Computed values

Formula; Space group; Case; Theory; Remark; Result
one Cu-for-Sc substitution 4.8 Å deep in ScSi(010) with Sc termination; -; axes c < a < b, Cu relaxes off the site; rev-vdW-DF2; "this method missed its lab check on pure metals; run without spin, though it may be magnetic"; Cu_Sc defect formation energy with chemical potentials from solid Cu and solid Sc 2.67 eV
one boron atom incorporated on the cobalt sublattice of CoSi₂ at 3.8 Å below the Co/Si-terminated (110) face; -; -; r2SCAN+rVV10 on rescaled rev-vdW-DF2 geometries; the same calculation in rev-vdW-DF2 missed its lab check on pure metals; B_Co defect formation energy with chemical potentials from gas-phase BH₃ minus 3/2 H₂ for B and the ferromagnetic elemental solid for Co 0.49 eV
monoclinic (P21/c) HfO2 with La on 6.25% of the cation sites and compensating vacancies on 1.56% of the O sites; -; clamped to the polar phase's (001) plane at -3% biaxial strain, in its own lowest orientation, one quasi-random Hf30La2O63 cell; DFT-PBEsol; not checked against measurements; "shortest edge length of the pseudo-cubic unit cell 4.892 Å; bpc (apc ≤ bpc ≤ cpc) 5.101 Å; max(apc, bpc, cpc) 5.400 Å"
β-silicon nitride; -; C substituting for N complexed with C substituting for Si, charge 0, spin 1/2, on the N site with 3 Si at a mean 1.73 Å, about Cs symmetry, nucleus: C with 1 C at 1.55 Å and 2 Si at 1.86 Å, part of the defect and with the most spin; r2SCAN on HSE06 geometries; -; spin density integrated over the atom's Voronoi cell 0.746 electrons
(101)-oriented α-cristobalite SiO₂ with a single-silanol surface concentration of 4.9 × 10¹⁴ cm⁻²; -; "O atom (in C6H18N3O3Sn; bonded to 2 O) of the adsorbed product of the step O-Sn(NMe2)3* + O3 → O-Sn(NMe2)2(NMeCH2-OOOH)* (earlier: Sn(NMe2)4 binds at O-H and loses NMe2 as HNMe2), adsorbate coverage of 0.61 per nm²"; r2SCAN on r2SCAN+rVV10 geometries; "the product may have lower forms; less sure, as electrons probably drifted into a level that the hole pulls down"; "O Bader charge (core-hole state, incl. hole charge) 0.00 e; change in adsorbate Bader electron population from the ground state to the core-hole state (overestimates electron transfer) 0.10"
a 6-atom Mo cluster on bare monoclinic HfO2(-111); -; lowest form found, unreacted with the surface; HSE06+D3(BJ)//r2SCAN+rVV10; "the same calculation in r2SCAN+rVV10 missed its lab check; rests on an intact structure that is metastable against reacting with the surface"; per-atom dissociation energy of the supported cluster into isolated adatoms 2.26 eV
monoclinic Ge₃I₅La₆; C2/m; r2SCAN-relaxed structure, b < c < a; r2SCAN with spin–orbit coupling + Boltzmann transport with a constant mean free path; "the same calculation in r2SCAN missed its lab check; without dispersion, so weakly bound layers or chains may lie too far apart; so anisotropic that a polycrystal's value can lie far from the mean"; "nH(295 K) from the magnitude of the mean Hall coefficient 0.264 ×10²² cm⁻³; Hall mobility μH at 295 K per nanometer of mean free path 3.26 cm² V⁻¹ s⁻¹"
MoP; P-6m2; free-standing 0.49 nm thick (11-20) film, 3 atomic layers, 300 K, current along [0001]; DFT-r2SCAN; not checked against measurements; "ballistic conductance per unit width at E − EF = -0.2 eV 1.99 G₀/nm; ballistic conductance per unit width at E − EF = -0.1 eV 1.47 G₀/nm; ballistic conductance per unit width at E − EF = +0.1 eV 2.38 G₀/nm; ballistic conductance per unit width at E − EF = +0.2 eV 2.65 G₀/nm"
monoclinic InGaZnO₄ (IGZO); P2/m; Re substituting for Ga, ordered-cation model, ground-state structure for each q; DFT-r2SCAN; not checked against measurements; "relaxation volume in charge state +4 with the Fermi level at the valence band maximum 23.4 Å3; relaxation volume ΔV_rel of the +4 charge state, Fermi energy at the conduction band edge 36.0 Å3; strain derivative of the defect formation energy, dE_f/dε, for biaxial tension in the (001) plane, q = +4, EF at the VBM 71 meV/%; formation energy change per unit tensile strain under [100] uniaxial stress, q = +4, EF at the valence band maximum -19 meV/%"
Au/Cu(100), single adatom at a close-packed step; -; -; RPBE; -; energy at the lower step edge relative to the terrace -0.198 eV
diamond cubic silicon; Fd3̄m; Zr interstitial defect, charge +2, spin 1, about C3v symmetry, nucleus: Zr with 10 Si at 2.52 to 2.85 Å, part of the defect and with the most spin; PBEsol on HSE06 geometries; -; spin density integrated over the atom's Voronoi cell 0.401 electrons
Ir(EtCp)(cod) adsorbed on Al/Ir-terminated IrAl(110); -; cod: 1,5-cyclooctadiene; rev-vdW-DF2; this method missed its lab check; "adsorption energy E_ads (negative = bound) -0.97 eV; formation energy relative to Ir(s), CH₄(g) and H₂(g) 14.42 eV"
dissociation of aqueous [Zr(HPO₄)(OH)₂(H₂O)₃] into H⁺ and [Zr(HPO₄)(OH)₃(H₂O)₂]⁻; -; ligand, in any protonation state: phosphate; ωB97M-V/SMD//B3LYP-D4 with 12 explicit outer waters plus a DLPNO-CCSD(T) correction found without them; "the same calculation in ωB97M-V/SMD missed its lab check; the method's mean absolute error on like measurements is 1.9 log units"; pKa (25 °C) 6.4
monoclinic ordered Hf₀.₅Zr₀.₅O₂; Pc; Taᵢ migration, an ordered alloy, path: the lowest for long-range travel along one line, charge +2; DFT-PBEsol; "a rival form or path lies close; the supercell may bias an open shell's anisotropy; not checked against measurements"; "lowest principal component of the activation elastic dipole tensor, transition state minus the orientation average of the ground state (positive if the crystal expands) -7.2 eV; ΔP2 (ΔP1 ≤ ΔP2 ≤ ΔP3), principal values of the saddle-point elastic dipole minus the orientation-averaged ground-state dipole, positive = expansive 0.7 eV; max. principal value of the migration dipole tensor, transition state minus orientational average of the ground state (> 0 for expansion) 18.4 eV"
Ru(0001), with a full layer of H in fcc hollows; -; reaction HfCl4 → HfCl3* + Cl*, 1.01 nm² cell; rev-vdW-DF2//r2SCAN+rVV10; not checked against measurements; reaction energy to the adsorbed products relative to the separated reactants (annealed surface) -0.02 eV
amorphous indium gallium zinc oxide with an atomic ratio of In:Ga:Zn = 2:1:1; -; "O atom (bonded to 2 Ga and 2 Zn; 2.93 Å from the defect) at interstitial H (charge +1; as a hydroxyl; nearest metals Zn at 2.3 Å, Zn at 2.3 Å, In at 2.6 Å, Ga at 2.8 Å and In at 3.0 Å)"; LAK on r2SCAN geometries; "such values missed their lab check; a learned potential made the glass"; ¹⁷O QCC (C_Q) -2.23 MHz
zinc-blende gallium(III) phosphide; -; Si interstitial defect, +2 charge state, 1 × 10²⁰ defects per cm³, excluding phonon scattering by free carriers; PBEsol (partly with r2SCAN force constants) + T-matrix and Boltzmann transport; "the same calculation in r2SCAN missed its lab check on dopants that give free carriers; the defect's scattering is probably a little low; from a small supercell, whose images affect the defect strongly"; "average inverse relaxation time for phonon-defect scattering at 0.5 THz 0.0060 ns⁻¹; average inverse relaxation time for phonon-defect scattering at 1 THz 0.12 ns⁻¹; average inverse relaxation time for phonon-defect scattering at 1.5 THz 1.2 ns⁻¹; average inverse relaxation time for phonon-defect scattering at 2 THz 12 ns⁻¹; average inverse relaxation time for phonon-defect scattering at 3 THz 85 ns⁻¹"
O-deficient, Sc-doped monoclinic HfO₂ (P21/c), 6.25% of cation sites holding Sc and 1.56% of O sites empty for charge neutrality; -; epitaxial constraint: polar phase (001), biaxial strain +1%, orientation of lowest energy for this phase, 1 SQS, Hf₃₀Sc₂O₆₃; DFT-PBEsol; not checked against measurements; "tr(ε^S)/3 (static, relative) 18.7; strain-clamped static relative permittivity normal to the film, longest cell axis out of plane and unique twofold axis in plane 15.7; average high-frequency dielectric constant ε∞ 4.93; smallest principal component of the clamped static dielectric tensor 15.4; intermediate principal value of the clamped static dielectric tensor 20.1; maximum principal value of the clamped static dielectric tensor (constant strain) 20.5"
gaseous HfCpF3; -; name: (cyclopentadienyl)trifluorohafnium; binary-encounter-Bethe (BEB) theory on Hartree-Fock orbitals with an ωB97M-V threshold; "not checked against measurements; Hartree-Fock's electronic state may differ from DFT's"; "k_ion (Maxwellian electrons, kBT = 2 eV) 2.8e-16 m³/s; k_ion (Maxwellian electrons, kBT = 3 eV) 2.2e-15 m³/s; k_ion (Maxwellian electrons, kBT = 5 eV) 1.5e-14 m³/s; k_ion (Maxwellian electrons, kBT = 10 eV) 8.6e-14 m³/s"
two-dimensional NbOCl₂ monolayer with the NbOI₂-type lattice; -; at +2% strain along the metal-oxygen chain axis with the other axis held, relaxed from a polar start; PBEsol with spin-orbit coupling; not checked against measurements; "absolute S-point VBM position (referenced to the vacuum above) -5.893 eV; EC(Y) − E_vac,top -4.955 eV"
the aqueous equilibrium [Ru(NH3)5(H2O)]²⁺ ⇌ [Ru(NH3)5(OH)]⁺ + H⁺; -; -; LC-ωPBE-D3(BJ)/SMD//B3LYP-D4 with no outer waters and a literature proton hydration energy; "the same calculation in ωB97M-V/SMD missed its lab check; the method's mean absolute error on like measurements is 4.1 log units"; pKa (25 °C) 17.1
Sc-substituted wurtzite AlN (25% cation-site substitution); -; (0001)-oriented film at +2% epitaxial strain, biaxial, one Al₃₆Sc₁₂N₄₈ special quasirandom structure, uniform switching through the hexagonal layered (h-BN-type) phase; DFT (LDA); not checked against measurements; "ferroelectric switching barrier 111.6 meV per formula unit; total energy change on polarization reversal with the dopant configuration frozen 3.3 meV per formula unit"
SiH₃CH₂CHCH₂* → CH₂CHCH₂* + SiH₃* on Co/Si-terminated CoSi(100); -; -; r2SCAN+rVV10//rev-vdW-DF2; "the same calculation in rev-vdW-DF2 missed its lab check; it probably has a faster way to split; the slab's lower magnetic state isn't used"; "forward activation barrier from the adsorbed reactant 1.16 eV; ETS relative to the gas-phase reactant -1.36 eV"
the gas-phase dissociation SiH3(dmae) → SiH2(dmae) + H; -; dmae: 2-dimethylaminoethoxo; r2SCAN-D4//ωB97X-D3(BJ); not checked against measurements; energy required to break the bond at T = 0 K 3.60 eV
an adlayer of (CH3)3CN on Si-terminated NbSi2(10-12); -; 2.05 nm² cell; RPBE//rev-vdW-DF2; "not checked against measurements; lies above a mixture of thinner and denser layers in rev-vdW-DF2"; integral formation energy per adsorbate at 3.4 nm⁻² coverage, vs. CH₄(g), NH₃(g) and H₂(g) 4.09 eV
amorphous indium gallium oxide with an atomic In:Ga ratio of 1:2; -; "In atom (neighbours O at 2.05, 2.12, 2.13, 2.13 and 2.32 Å; nearest metal In at 3.35 Å; 3.89 Å from the defect) at an O vacancy holding one H (charge 0; as H on metal; the missing O was bonded to 3 In and 1 Ga; nearest metals Ga at 1.8 Å, In at 2.2 Å, In at 2.4 Å, In at 2.8 Å and Ga at 3.0 Å)"; DFT-r2SCAN; "a learned potential made the glass; this form is never the stable one in HSE06"; "l = 0 component of the spin population in the atom's PAW augmentation sphere 0.003 electrons; on-site p spin magnetisation within the PAW radius 0.002 electrons; local d spin magnetization in the PAW sphere 0.000 electrons"
otherwise clean GaN(101̄0) surface; -; "reaction CH3* + H* → CH2* + H2(g) (elimination from an adsorbed fragment; the group's H leaves with the other site's H) at two bonded surface atoms (Ga-CH3 and N-H), A = 1.32 nm² per surface cell"; transition-state theory on HSE06-D3(BJ)//r2SCAN+rVV10; not checked against measurements; "log10[k(700 °C)/s⁻¹] -10.7; log10[k(900 °C)/s⁻¹] -6.6; log10[k(1100 °C)/s⁻¹] -3.6"
polar orthorhombic (Pca21) ZrO2 with Y on 6.25% of the cation sites and compensating vacancies on 1.56% of the O sites; -; (001) film at +3% biaxial strain, one quasi-random Zr30Y2O63 cell, single domain, axis 1 the long one and 3 along the polarization as counted from fluorite; DFT-PBEsol; not checked against measurements; "e33 -2.35 C/m2; e31 -3.58 C/m2; e32 -2.37 C/m2; e15 -0.70 C/m2; e24 0.41 C/m2"
Ge; P63/mmc; Te on Ge's site at the I3 (T2) stacking fault on (0001), charge 0, relative to its site in the bulk; r2SCAN (VASP); "not checked against measurements; the charge may not stay on the guest; a lower structure may be missing"; "site energy at 1.2 Å from the fault center (hexagonal stacking) 0.121 eV; E_seg (cubic stacking, 2.1 Å from the fault midplane) 0.038 eV; E_seg (cubic stacking, 4.5 Å from the fault midplane) 0.045 eV; site energy at 5.3 Å from the fault center (hexagonal stacking) 0.177 eV; site energy at 11.1 Å from the fault center (hexagonal stacking) -0.001 eV"
gas-phase addition reaction of MoOF₄ with BCl₃ giving Mo(BCl₂O)ClF₄; -; -; ωB97X-D3(BJ); -; "entropy of the singlet transition state for step 2 of 2 relative to the separated reactants at 298 K and 1 bar -172.6 J/(mol K); ΔZPVE (TS minus isolated reactants, singlet PES, step 2 of 2) 3.2 kJ mol⁻¹"
amorphous indium gallium zinc oxide with an atomic ratio of In:Ga:Zn = 3:1:2; -; O atom (bonded to 3 In and 1 Zn at 1.99 to 2.18 Å), quenched structure 5, no defects; HSE06 on r2SCAN geometries; "such values missed their lab check; a learned potential made the glass; the sign means little, as η is near 1"; ¹⁷O QCC (C_Q) -1.51 MHz
RhH(PF₃)₄ on Al/Rh-terminated RhAl(110); -; -; r2SCAN+rVV10//rev-vdW-DF2; the same calculation in rev-vdW-DF2 missed its lab check on binding energies; "Gibbs free energy change on adsorption (harmonic) at 200 °C and 10 Pa 0.66 eV; Gibbs free energy change on adsorption (harmonic) at 300 °C and 10 Pa 0.93 eV; Gibbs free energy change on adsorption (harmonic) at 400 °C and 10 Pa 1.21 eV"